DFT results

| formula | space group | method | remark | enthalpy of formation [eV per atom] |
|---|---|---|---|---|
| Ba2CaS3 | Immm | SOGGA11 | - | -1.88 |
| RbYO2 | #166 | GGA-PBEsol | - | -2.56 |
| AlHfTi6 | #187 | HSE | - | -0.06 |
| Ga4InSb5 | #44 | PET-OMat-S (machine-learned potential) | - | -0.13 |
| PbSc4Ge3 | #8 | r²SCAN | - | -0.74 |
| Ga3Co2Ti3 | #189 | GGA-PBEsol | - | -0.54 |
| MnSeF | #156 | RPA@PBEsol | doubtful: it includes the strain energy of another functional's geometry | -1.36 |
| HfTeH2 | #31 | r²SCAN | - | -0.60 |